DFT results

splitting of surface-bound CH3CH(CH3)OH into surface-bound CH3C(CH3)OH and H on the iridium (111) surface already carrying 1.9 cyclopentadienyl ligands per square nanometer, 1.61 nm² cell / RPBE//rev-vdW-DF2 (remark: the layer has a lower arrangement that the search missed; the reactant is unbound in this method, so this means little) / activation barrier from the adsorbed reactant: 1.02 eV
reaction Mo(CO)6* → Mo(CO)5* + CO* on Si-terminated tetragonal MoSi2(112) precovered with 19.4 Mo per nm², 1.65 nm² cell / r²SCAN+rVV10//rev-vdW-DF2 (remark: the same calculation in rev-vdW-DF2 missed its lab check on clean surfaces' barriers; an adsorbed state may be short-lived; only an estimate, as no saddle converged; the top lies below the separated reactants or products) / activation barrier from the adsorbed reactant: -0.17 eV
the reaction HCOOH* → COOH* + H* on Rh(211) precovered with 1.7 hfac per nm², 1.78 nm² cell, hfac: hexafluoroacetylacetonate / r²SCAN+rVV10//rev-vdW-DF2 (remark: the same calculation in rev-vdW-DF2 missed its lab check on clean surfaces' barriers; the layer has a lower arrangement that the search missed; the search may have missed a lower arrangement of the layer; the saddle is mainly another motion than the bond's breaking; the slab's lower magnetic state isn't used) / activation barrier from the adsorbed reactant: 0.50 eV / reverse activation barrier from the separately adsorbed products: 1.23 eV
surface reaction Al(CH3)3* → Al(CH3)2* + CH3* on η2 CuAl(001) (Al/Cu termination, b < c < a setting) / rev-vdW-DF2 (remark: this method missed its lab check) / activation barrier from the adsorbed reactant: 0.05 eV / energy of the transition state relative to the gas-phase reactant: -1.20 eV
Si2H6* → 2 SiH3* reaction on silicon-terminated NiSi2(111) carrying a 1.7 nm⁻² PF3 precoverage, 1.15 nm² cell / RPBE//rev-vdW-DF2 (remark: only an estimate, as no saddle converged; the reactant is unbound in this method, so this means little) / activation barrier from the adsorbed reactant: 1.02 eV
elementary reaction SiHN(CH3)2* → N(CH3)2* + SiH* on the Sc–Si termination of ScSi(010) (indices for a cell with c < a < b) / rev-vdW-DF2 (remark: this method missed its lab check) / activation barrier from the adsorbed reactant: 0.34 eV
decomposition of chemisorbed or physisorbed SiHF3 to surface-bound SiF3 and H on Co/Si-terminated CoSi2(110) / rev-vdW-DF2 (remark: this method missed its lab check; it probably has a faster way to split) / activation barrier from the adsorbed reactant: 0.55 eV / energy of the transition state relative to the gas-phase reactant: 0.34 eV
scission of surface-bound Co(PF3)4 into surface-bound Co(PF3)3 and PF3 on Co(0001) / optB88-vdW//rev-vdW-DF2 (remark: the same calculation in rev-vdW-DF2 missed its lab check) / activation barrier from the adsorbed reactant: 0.60 eV
the reaction Si3H8* → SiH3SiH2SiH2* + H* on Co/Si-terminated CoSi(100) precovered with 1.9 (Cp) per nm², 1.56 nm² cell / rev-vdW-DF2 (remark: this method missed its lab check on clean surfaces' barriers; an adsorbate has partly split; an adsorbed state may be short-lived; it may split as it lands) / activation barrier from the adsorbed reactant: 0.27 eV
Si2Cl6* → SiCl2SiCl3* + Cl* elementary reaction on Si-terminated NbSi2 ((10-12) facet) with an Cl precoverage of 7.8 per nm², 1.53 nm² cell / optB88-vdW//rev-vdW-DF2 (remark: the same calculation in rev-vdW-DF2 missed its lab check on clean surfaces' barriers; the surface itself rearranges; the layer rearranges into a lower form than its reference; counts from the reactant's rearranged layer; only an estimate, as no saddle converged) / activation barrier from the adsorbed reactant: 2.23 eV
reaction SiH3N(CH3)2* → N(CH3)2* + SiH3* on Si-terminated PtSi(011) (axes b < a < c) precovered with 3.8 CH2CHCH2 per nm², 1.58 nm² cell / optB88-vdW//rev-vdW-DF2 (remark: the same calculation in rev-vdW-DF2 missed its lab check on clean surfaces' barriers) / activation barrier from the adsorbed reactant: 0.33 eV
surface reaction CHCO_ads → CH_ads + CO_ads at the Al/Ru-terminated (110) surface of RuAl / r²SCAN+rVV10//rev-vdW-DF2 (remark: the same calculation in rev-vdW-DF2 missed its lab check; the slab's lower magnetic state isn't used) / activation barrier from the adsorbed reactant: 0.47 eV
the reaction chd* → cyclo[CH2CHCHCHCHCH]* + H* on Pt(111), chd: 1,3-cyclohexadiene / rev-vdW-DF2 (remark: this method missed its lab check) / activation barrier from the adsorbed reactant: 0.64 eV / energy of the transition state relative to the gas-phase reactant: -1.79 eV
elementary step Mo(CH3NCH2)* → CH3NCH2* + Mo* on an Si-terminated Mo3Si(110) slab carrying 17.7 preadsorbed Si per nm², 1.35 nm² cell / optB88-vdW//rev-vdW-DF2 (remark: the same calculation in rev-vdW-DF2 missed its lab check on clean surfaces' barriers; the surface itself rearranges; the barrier may be too high, as the path starts above the reactants' lowest state; the search may have missed a lower arrangement of the layer; only an estimate, as no saddle converged) / activation barrier from the adsorbed reactant: 1.63 eV
CH3C(CH2)NC(CH3)NCH(CH2)CH2(ads) → CH2CH(CH2)NC(CH3)NC(CH2)CH2(ads) + H(ads) on Al-terminated NiAl(100) / RPBE//rev-vdW-DF2 / activation barrier from the adsorbed reactant: 0.59 eV
SiH2Cl2(ads) → SiH2Cl(ads) + Cl(ads) on TaSi2(10-12) (Si termination, Si precoverage 11.8 nm⁻²), 1.53 nm² cell / r²SCAN+rVV10//rev-vdW-DF2 (remark: the same calculation in rev-vdW-DF2 missed its lab check on clean surfaces' barriers) / activation barrier from the adsorbed reactant: 0.70 eV / reverse activation barrier from the separately adsorbed products: 1.93 eV / energy of the transition state relative to the gas-phase reactant: 0.21 eV